tin monocarbide (SnC) (P63mc) by GGA-PBEsol → unit-cell edge length a 3.558 Å, unit-cell edge length c 23.25 Å, density ρ 6.813 g/cm^3, average nearest-neighbor distance 2.178 Å, minimum first-shell distance around C 2.178 Å, d_max from C to its first coordination shell 2.184 Å
GeSSe, atomically thin sheet, cell parameters taken from PtSSe by GGA-PBE → electron affinity (EA) 5.88 eV
CuTh2 (I4/mcm), cell parameters taken from Th2Au by r²SCAN → average nearest-neighbor distance 3.122 Å, average Cu-site bond length (10 nearest neighbors) 3.145 Å
FeMnPt6 (P4/mmm), +1.6% (100) biaxial strain, out-of-plane dimension fixed by PET-OMat-S (machine-learned potential) → strain energy 9.846 meV atom⁻¹, average in-plane stress (tensile positive) 6.463 GPa
Ba2ZrTe4 (I4/mmm) by GGA-PBE (remark: doubtful) → D(E) averaged from about 0.2 eV below to about 0.2 eV above EF 0.119 states/eV per atom
CaFeH6Mg (F-43m), -1.5% biaxial strain parallel to (110) by GGA-PBEsol → theoretical VBM–CBM gap 1.52 eV
In3PSb2 (I-4m2), +1.5% biaxial strain parallel to (001) by GGA-PBE → volume 33.4 A^3/atom
D022 Al3Mo, [110] axis strained uniaxially by +0.8% by GGA-PBEsol → theoretical VBM–CBM gap 0.00 eV [observed: unstrained Al3Mo (phase not stated): band gap = 0 eV (metallic, no gap)]